DFT results

compound  space group  system  method  remark  result
MnNiSn  F-43m  -  PBEsol+SOC  -  electronic DOS in a window of about ±0.2 eV centered on the Fermi energy 0.558 states/eV per atom; largest on-site spin moment 3.257 Bohr magnetons; maximum absolute m_orb over all atomic sites 0.019 Bohr magnetons
ordered CaSi0.25Ge0.75  Cm  -  HSE  -  volume 25 A^3/atom
ordered MgS0.25Se0.75  Pmm2  -  r²SCANh  -  calculated Eg 3.9 eV
Hf3CrSe8  P-3m1  -  rev-vdW-DF2  -  calculated Eg 0.0 eV
CO2  Cmce  -  HISS  -  calculated Eg 9.5 eV
Hf2Re3Fe  R-3m  -  MACE-MPA-0 (machine-learned potential)  -  G_VRH 84.36 GPa; modulus of elasticity (Hill average) 226.0 GPa; C11 399.1 GPa; C12 215.6 GPa; C13 150.5 GPa; C33 315.6 GPa
BaSr4La  Amm2  -  HSE  -  electronic DOS in a window of about ±0.2 eV centered on the Fermi energy 1.209 states/eV per atom
Li3GaH6  C2/m  -  PET-OMat-S (machine-learned potential)  -  K0 37 GPa
SOI2  P21/c  at 1 GPa  HSE06+D3(BJ)  -  calculated Eg 1.9 eV
Ba3NiN2O  P4/mmm  -  SevenNet-l3i5 (machine-learned potential)  without LO-TO splitting  highest Γ-point phonon frequency 562 cm-1
Sc2MnNi  P4/mmm  -  revTPSS  -  electronic DOS in a window of about ±0.2 eV centered on the Fermi energy 0.977 states/eV per atom; mean Fermi speed 3.299 10⁵ m/s; DOS spin polarization near EF -26.79 %; largest on-site spin moment 3.219 Bohr magnetons
LaYSbBi  R3m  +2% uniaxial strain along [11-20]  HSE  -  volume 33 A^3/atom